First-principles data

(0001) surface of AlN with three fluorine atoms for every four outermost aluminum atoms, Ga atom (in C2H6Ga; bonded to 2 C, and to 2 F of the surface) of reacted GaMe3 (split into C2H6Ga (on Al and F) and CH3 (on Al)), adsorbed at a surface density of 1.00 × 10¹⁴ per cm² by HSE06 ΔSCF on r²SCAN+rVV10 geometries (remark: its lab check passed, but had no case like this; the slab has an unscreened polarization field; the slab's own field lowers the top's lines by roughly 0.55 eV against the substrate's; its calibration, in a metal, may not carry over; other products may be lower) → Ga 2p3/2 BE (vs. E_vac of the adsorbate-free surface, one-point calibration to experiment) 1124.48 eV
Si(100)-(2×1), with one OH and one H on each dimer, and every OH on the same side of the row, Ga atom (in C2H6Ga; bonded to 2 C, and to 2 O of the surface) of the adsorbed product of the step O-H* + GaMe3 → O-GaMe2* + CH4, coverage 0.85 per nm² by r²SCAN ΔSCF on r²SCAN+rVV10 geometries (remark: its lab check passed, but had no case like this; the surface is metastable, as it has a lower form; its calibration, in a metal, may not carry over; the product may have lower forms) → Ga 2p3/2 BE (vs. E_vac of the adsorbate-free surface, one-point calibration to experiment) 1121.86 eV
GaN(10-10) (clean surface), surface Ga atom (bonded to 3 N, and to As of the adsorbate; 0.1 Å below the adsorbate-free surface's top heavy atom) beside intact adsorbed AsH3, adsorbed at a surface density of 1.01 × 10¹⁴ per cm² by HSE06 ΔSCF on r²SCAN+rVV10 geometries (remark: its lab check passed, but had no case like this; its calibration, in a metal, may not carry over) → Ga 2p3/2 BE (vs. E_vac of the adsorbate-free surface, one-point calibration to experiment) 1121.97 eV
bare Ir(111), Ga atom (in C2H5Ga; bonded to C, and to 3 Ir of the surface) of reacted GaEt3 (split into C2H5Ga (on Ir) and 2 × C2H5 (on Ir)), coverage 0.98 per nm² by PBEsol ΔSCF on r²SCAN+rVV10 geometries (remark: its lab check passed, but had no case like this; its calibration, in a metal, may not carry over; other products may be lower) → Ga 2p3/2 BE (vs. EF, one-point calibration to experiment) 1116.07 eV
bare β-Ga2O3(010), surface Ga atom (bonded to 3 O, and to Cl of the adsorbate; 0.1 Å below the adsorbate-free surface's top heavy atom; Ga-O 1.76 to 1.87 Å, Ga-adsorbate Cl 2.36 Å) beside reacted SiMe3Cl (split into C3H9Si (on O) and Cl (on Ga)), coverage 0.73 per nm² by PBEsol ΔSCF on r²SCAN+rVV10 geometries (remark: its lab check passed, but had no case like this; the surface is metastable, as it has a lower form; its calibration, in a metal, may not carry over; other products may be lower) → Ga 2p3/2 BE (vs. E_vac of the adsorbate-free surface, one-point calibration to experiment) 1123.03 eV
bare GaAs(110), surface Ga atom (bonded to 3 As, and to N of the adsorbate; 0.4 Å below the adsorbate-free surface's top heavy atom) beside intact adsorbed HNMe2, coverage 0.74 per nm² by HSE06 ΔSCF on r²SCAN+rVV10 geometries (remark: its lab check passed, but had no case like this; its calibration, in a metal, may not carry over) → Ga 2p3/2 BE (vs. E_vac of the adsorbate-free surface, one-point calibration to experiment) 1121.90 eV
hydroxylated wurtzite ZnO(0001) with a bridging OH density of 5.6 × 10¹⁴ cm⁻², Ga atom (in CH3Ga; bonded to C, and to 3 O of the surface) of the adsorbed product of the step O-H* + O-GaMe2* → (O)2GaMe* + CH4 (earlier: GaMe3 binds at O-H and loses Me as CH4), adsorbed at a surface density of 0.92 × 10¹⁴ per cm² by PBEsol ΔSCF on r²SCAN+rVV10 geometries (remark: its lab check passed, but had no case like this; the slab has an unscreened polarization field; the slab's own field lowers the top's lines by roughly 0.2 eV against the substrate's; its calibration, in a metal, may not carry over; the product may have lower forms) → Ga 2p3/2 BE (vs. E_vac of the adsorbate-free surface, one-point calibration to experiment) 1119.85 eV
In0.5Ga0.5As(110) (clean surface), surface Ga atom (bonded to 3 As, and to O of the adsorbate; 0.5 Å below the adsorbate-free surface's top heavy atom) beside intact adsorbed hexafluoroacetylacetone (enol), adsorbed at a surface density of 0.69 × 10¹⁴ per cm² by HSE06 ΔSCF on r²SCAN+rVV10 geometries (remark: its lab check passed, but had no case like this; the alloy is an ordered stand-in; its calibration, in a metal, may not carry over) → Ga 2p3/2 BE (vs. E_vac of the adsorbate-free surface, one-point calibration to experiment) 1121.61 eV